{"formula": "Os3Ti", "sg": "No. 194", "case": "spin polarization neglected", "xc": "DFT-r2SCAN", "volume [Å³ per atom]": 14}
{"formula": "Ba4MgC4N8F2", "sg": "No. 14", "xc": "DFT-r2SCAN", "net moment [μB per atom]": 0.0}
{"formula": "MgLi2SiS4", "sg": "No. 31", "case": "ion: Li, by: vacancy, directions: 1", "xc": "a learned potential (on structures that it relaxed and DFT didn't)", "migration barrier for Li by vacancies along the easiest path, by a learned potential [eV]": 0.55}
{"formula": "KZn2HP2O8", "sg": "No. 2", "xc": "DFT-HSE06", "calculated least direct gap [eV]": 6.08}
{"formula": "SnSiTe3", "sg": "No. 162", "case": "(0001) face", "xc": "r2SCAN+rVV10", "work function [eV]": 4.9}
{"formula": "GdCaO2", "sg": "No. 141", "xc": "DFT-HSE06", "calculated band gap [eV]": 0.0}
{"formula": "FeNa2KO3", "sg": "No. 62", "xc": "DFT-r2SCAN", "energy of formation [eV per atom]": -1.7}
{"formula": "Tb5GeSi2", "sg": "No. 63", "xc": "DFT-r2SCAN", "density [g/cm³]": 7.65, "energy above competing phases [meV/atom]": 0, "states at Fermi level [per eV per atom]": 0.49}
{"formula": "CdSbAs", "sg": "No. 5", "xc": "r2SCAN+rVV10", "volume [Å³ per atom]": 28}
{"formula": "LiNbO3-type SnMgO3", "xc": "DFT-r2SCAN", "energy of formation [eV per atom]": -2.3}
{"formula": "GdBaCl5", "sg": "No. 15", "xc": "r2SCAN+rVV10", "energy of formation [eV per atom]": -2.9}
{"formula": "ZrSrSi2O7", "sg": "No. 14", "xc": "DFT-r2SCAN", "density [g/cm³]": 3.91, "energy above competing phases [meV/atom]": 9, "cohesive energy [eV/atom]": 6.68}
{"formula": "FeAsO3", "sg": "No. 62", "case": "(001) face", "xc": "r2SCAN+U", "surface energy [J/m²]": 0.1}
{"formula": "Hf3Bi2Sb", "sg": "Cmcm", "case": "(041) surface", "xc": "r2SCAN+rVV10", "surface energy [J/m²]": 1.1}
{"formula": "SnLiF5", "sg": "No. 15", "xc": "derived from the RPA on formation and cohesion (on r2SCAN's orbitals)", "formation energy per F atom by the RPA [eV]": -3.86}
{"formula": "Ti2PbCaO6", "sg": "No. 38", "xc": "DFT-r2SCAN", "shear modulus [GPa]": 51, "Young's modulus [GPa]": 130}
{"formula": "Ga2MgS4", "sg": "No. 82", "xc": "r2SCAN+rVV10", "bulk modulus [GPa]": 46}
{"formula": "ScAl3N4", "sg": "Amm2", "xc": "the RPA on formation and cohesion (on r2SCAN's orbitals)", "cohesive energy by the RPA [eV per atom]": 5.60, "formation energy by the RPA [eV per atom]": -1.52}
{"formula": "CaLiP3O9", "sg": "No. 2", "xc": "r2SCAN+rVV10", "density [g/cm³]": 2.91, "energy above competing phases [meV/atom]": -3, "cohesive energy [eV/atom]": 5.54}
{"formula": "TaCo2Al5", "sg": "I4/mmm", "xc": "DFT-r2SCAN", "shear modulus [GPa]": 117, "Young's modulus [GPa]": 283}
{"formula": "Be15Co8Hf6", "sg": "No. 225", "case": "double counting: fixed, bands: pbesol, kelvin: 600", "xc": "PBEsol+DMFT at 600 K with a fixed double counting", "magnetic ions' share of the states at the poorer edge of the gap by DMFT, taken as 0 if there is no gap or a wide band sets it [%]": 0.00}
{"formula": "Rb2LiAsO4", "sg": "Cmc21", "xc": "DFT-r2SCAN", "net moment [μB per atom]": 0.0}
{"formula": "Ba2SrAs2O8", "sg": "No. 166", "xc": "DFT-r2SCAN", "density [g/cm³]": 5.35, "energy above competing phases [meV/atom]": 9, "cohesive energy [eV/atom]": 5.15}
{"formula": "VS", "sg": "No. 194", "xc": "DFT-r2SCAN", "calculated band gap [eV]": 1.2}
{"formula": "LaAsP4", "sg": "No. 11", "xc": "DFT-HSE06", "calculated band gap [eV]": 0.6}
{"formula": "AlHg2AgTe4", "sg": "No. 82", "xc": "DFT-HSE06", "calculated band gap [eV]": 0.9}
{"formula": "Mn7GeN2", "sg": "No. 123", "xc": "r2SCAN with spin-orbit coupling, self-consistent", "self-consistent anisotropy constant K in r2SCAN [MJ/m³]": -0.80, "self-consistent anisotropy energy per magnetic atom in r2SCAN [meV]": -0.090}
{"formula": "Ru5Zr2Si3", "sg": "No. 166", "xc": "DFT-r2SCAN", "shear modulus [GPa]": 112, "Young's modulus [GPa]": 291}
{"formula": "Cd2HgSeS2", "sg": "No. 36", "case": "(010) face", "xc": "r2SCAN+rVV10", "surface energy [J/m²]": 0.4}
{"formula": "dittmarite-type KMgPO4·H2O", "xc": "r2SCAN+rVV10", "density [g/cm³]": 2.74, "energy above competing phases [meV/atom]": -20, "cohesive energy [eV/atom]": 4.79}
{"formula": "BaNaBS3", "sg": "No. 12", "case": "(001) face", "xc": "r2SCAN+rVV10", "surface energy [J/m²]": 0.5}
{"formula": "CsCl-type CsI", "sg": "Pm-3m", "xc": "DFT-r2SCAN", "energy of formation [eV per atom]": -1.8, "experiment": "formation enthalpy -337 kJ/mol, or -1.75 eV/atom (298 K)"}